Computed values

According to HSE06 (relaxed in HSE06), interstitial H in amorphous InGaZnO4 of low density (4.75 g/cm³) (168-atom sample no. 1, Fermi level at the conduction band minimum, against ½H2) (remark: a learned potential made the glass; the activation energy is too high, to judge by measurements) has a formation plus migration energy for long-range diffusion, from the lowest-energy site, charge state +1 of 0.56 eV.
According to HISS, V_O defect in amorphous In-Zn oxide, In/Zn = 2/1 (168-atom supercell, sample 5, E_F at the CBM, referenced to ½O2) (remark: a learned potential made the glass; not checked against measurements; corrected for the glass's own relaxation) has a formation plus migration energy for long-range diffusion, from the lowest-energy site, charge state +2 of 3.34 eV.
At the HSE06 hybrid DFT level, interstitial H in amorphous In-Ga-Zn-O with an In:Ga:Zn atomic ratio of 3:1:2 (168-atom supercell, sample 2, E_F at the CBM, referenced to ½H2) (remark: a learned potential made the glass; the activation energy is too high, to judge by measurements; the highest saddle's energy is only estimated) shows a formation plus migration energy for long-range diffusion, from the lowest-energy site, charge state +1 of 0.02 eV.
At the DD-PBE0 level, interstitial H in amorphous In-Ga-Zn-O with an In:Ga:Zn atomic ratio of 3:1:1 (168-atom supercell, sample 6, E_F at the CBM, referenced to ½H2) (remark: a learned potential made the glass; the activation energy is too high, to judge by measurements) shows a formation plus migration energy for long-range diffusion, from the lowest-energy site, charge state +1 of 0.50 eV.
According to HISS, H interstitial in amorphous In-Ga-O (In:Ga = 1:5) (180-atom supercell, sample 1, E_F at the CBM, referenced to ½H2) (remark: a learned potential made the glass; the activation energy is too high, to judge by measurements) has a formation plus migration energy for long-range diffusion, from the lowest-energy site, charge state +1 of 1.32 eV.
At the DD-PBE0 level, H interstitial in amorphous In-Zn-O (In:Zn = 1:1) (162-atom supercell, sample 1, E_F at the CBM, referenced to ½H2) (remark: a learned potential made the glass; the activation energy is too high, to judge by measurements) shows a formation plus migration energy for long-range diffusion, from the lowest-energy site, charge state +1 of 0.27 eV.
At the DD-PBE0 level, interstitial H in amorphous In-Ga-Zn-O with an In:Ga:Zn atomic ratio of 5:1:3 (168-atom supercell, sample 1, E_F at the CBM, referenced to ½H2) (remark: a learned potential made the glass; the activation energy is too high, to judge by measurements) shows a formation plus migration energy for long-range diffusion, from the lowest-energy site, charge state +1 of 0.31 eV.
According to r2SCAN meta-GGA, V_O defect in amorphous In-Ga oxide, In/Ga = 1/2 (180-atom supercell, sample 7, E_F at the CBM, referenced to ½O2) (remark: a learned potential made the glass; not checked against measurements) has a formation plus migration energy for long-range diffusion, from the lowest-energy site, charge state +2 of 3.85 eV.
At the r2SCAN meta-GGA level, missing oxygen atom in amorphous In-Ga-Zn oxide with In, Ga and Zn in the atomic ratio 4:2:3 (168-atom supercell, sample 1, E_F at the CBM, referenced to ½O2) (remark: a learned potential made the glass; not checked against measurements) shows a formation plus migration energy for long-range diffusion, from the lowest-energy site, charge state +2 of 3.35 eV.
At the HSE06 (relaxed in HSE06) level, H interstitial in amorphous Ga-Zn-O (Ga:Zn = 2:1) (168-atom supercell, sample 7, E_F at the CBM, referenced to ½H2) (remark: a learned potential made the glass; the activation energy is too high, to judge by measurements) shows a formation plus migration energy for long-range diffusion, from the lowest-energy site, charge state +1 of 0.99 eV.
At the r2SCAN meta-GGA level, H interstitial in amorphous Ga-Zn-O (Ga:Zn = 1:2) (156-atom supercell, sample 6, E_F at the CBM, referenced to ½H2) (remark: a learned potential made the glass; the activation energy is too high, to judge by measurements; a lower path may be missing) shows a formation plus migration energy for long-range diffusion, from the lowest-energy site, charge state +1 of 0.53 eV.
According to HISS, interstitial H in amorphous In-Ga oxide (In:Ga = 3:1) (180-atom sample no. 3, Fermi level at the conduction band minimum, against ½H2) (remark: a learned potential made the glass; the activation energy is too high, to judge by measurements) has a formation plus migration energy for long-range diffusion, from the lowest-energy site, charge state +1 of 0.39 eV.
According to HSE06 (relaxed in HSE06), V_O defect in amorphous In-Ga oxide, In/Ga = 1/1 (180-atom supercell, sample 1, E_F at the CBM, referenced to ½O2) (remark: a learned potential made the glass; not checked against measurements; the highest saddle's energy is only estimated) has a formation plus migration energy for long-range diffusion, from the lowest-energy site, charge state +2 of 3.07 eV.
At the DD-PBE0 level, interstitial H in amorphous In-Ga-Zn-O with an In:Ga:Zn atomic ratio of 2:1:2 (161-atom supercell, sample 1, E_F at the CBM, referenced to ½H2) (remark: a learned potential made the glass; the activation energy is too high, to judge by measurements) shows a formation plus migration energy for long-range diffusion, from the lowest-energy site, charge state +1 of 0.49 eV.
At the HSE06 (relaxed in HSE06) level, H interstitial in amorphous In-Zn-O (In:Zn = 1:3) (average over samples, Fermi energy at the conduction band bottom, with respect to ½H2) (remark: a learned potential made the glass; the activation energy is too high, to judge by measurements) shows a formation plus migration energy for long-range diffusion, from the lowest-energy site, charge state +1 of 0.07 eV.
At the HISS level, H interstitial in amorphous In-Ga-O (In:Ga = 2:1) (180-atom supercell, sample 8, E_F at the CBM, referenced to ½H2) (remark: a learned potential made the glass; the activation energy is too high, to judge by measurements) shows a formation plus migration energy for long-range diffusion, from the lowest-energy site, charge state +1 of 0.55 eV.
According to r2SCAN meta-GGA, V_O defect in amorphous Ga-Zn oxide, Ga/Zn = 1/1 (average over samples, Fermi energy at the conduction band bottom, with respect to ½O2) (remark: a learned potential made the glass; not checked against measurements) has a formation plus migration energy for long-range diffusion, from the lowest-energy site, charge state +2 of 4.52 eV.
At the DD-PBE0 level, interstitial H in amorphous In-Ga-Zn-O with an In:Ga:Zn atomic ratio of 2:3:1 (174-atom supercell, sample 4, E_F at the CBM, referenced to ½H2) (remark: a learned potential made the glass; the activation energy is too high, to judge by measurements) shows a formation plus migration energy for long-range diffusion, from the lowest-energy site, charge state +1 of 0.71 eV.
At the HSE06 hybrid DFT level, interstitial H in amorphous In-Ga-Zn-O with an In:Ga:Zn atomic ratio of 2:2:1 (168-atom supercell, sample 5, E_F at the CBM, referenced to ½H2) (remark: a learned potential made the glass; the activation energy is too high, to judge by measurements) shows a formation plus migration energy for long-range diffusion, from the lowest-energy site, charge state +1 of 0.13 eV.
According to HSE06 hybrid DFT, V_O defect in amorphous Ga-Zn oxide, Ga/Zn = 5/1 (174-atom supercell, sample 8, E_F at the CBM, referenced to ½O2) (remark: a learned potential made the glass; not checked against measurements) has a formation plus migration energy for long-range diffusion, from the lowest-energy site, charge state +2 of 5.16 eV.
At the r2SCAN meta-GGA level, missing oxygen atom in amorphous In-Ga-Zn oxide with In, Ga and Zn in the atomic ratio 1:1:2 (162-atom supercell, sample 6, E_F at the CBM, referenced to ½O2) (remark: a learned potential made the glass; not checked against measurements) shows a formation plus migration energy for long-range diffusion, from the lowest-energy site, charge state +2 of 3.57 eV.
According to HSE06 hybrid DFT, V_O defect in amorphous Ga-Zn oxide, Ga/Zn = 1/5 (150-atom supercell, sample 5, E_F at the CBM, referenced to ½O2) (remark: a learned potential made the glass; not checked against measurements) has a formation plus migration energy for long-range diffusion, from the lowest-energy site, charge state +2 of 4.62 eV.
At the HSE06 hybrid DFT level, missing oxygen atom in amorphous In-Ga-Zn oxide with In, Ga and Zn in the atomic ratio 1:3:2 (168-atom supercell, sample 4, E_F at the CBM, referenced to ½O2) (remark: a learned potential made the glass; not checked against measurements; corrected for the glass's own relaxation) shows a formation plus migration energy for long-range diffusion, from the lowest-energy site, charge state +2 of 4.11 eV.
According to HSE06 hybrid DFT, interstitial H in amorphous In-Ga-Zn oxide (In:Ga:Zn = 10:1:1) (177-atom sample no. 2, Fermi level at the conduction band minimum, against ½H2) (remark: a learned potential made the glass; the activation energy is too high, to judge by measurements) has a formation plus migration energy for long-range diffusion, from the lowest-energy site, charge state +1 of -0.07 eV.